Simulation summary

amorphous In-Ga-Zn-O (In:Ga:Zn = 4:1:1), O atom (bonded to 2 Ga and 2 Zn at 1.83 to 2.41 Å), pristine, quenched model 5
functional: r²SCAN with semicore states
remark: such values missed their lab check; a learned potential made the glass
¹⁷O C_Q: -3.99 MHz

CH4 on β-Si3N4(0001) with 6.0 Cl and 6.0 NH per nm², molecular adsorbate, areal density 0.67 nm⁻²
functional: r²SCAN+rVV10
remark: not checked against measurements
adsorbate binding energy E_b (more negative = stronger binding): -0.11 eV